At the rev-vdW-DF2 level, SnSe2 in P2_1/c, No. 14 shows a computed smallest direct gap of 1.017 eV. When SnSe2 (phase not stated) is measured, the smallest direct gap is 1.97 eV (single crystal, 77 K, allowed direct transitions, n-type, optical absorption).

At the MACE-MPA-0 (machine-learned potential) level, NiPtSi4 in P2_12_12, No. 18 shows a volume of 15.2 Å³ per atom.

At the PET-OMAD-S (machine-learned potential) level, In2HfC in P6_3/mmc, No. 194 (remark: doubtful: it relaxed to a cell whose proportions differ from the given one's by over 8%) shows a lowest optical phonon at the zone centre (negative if imaginary) of 54.14 cm⁻¹.

According to r²SCAN+D3(BJ), HfO3 in Cmcm, No. 63 (ε_biax = +0.5% in the (010) plane) has a volume of 11.6 Å³ per atom.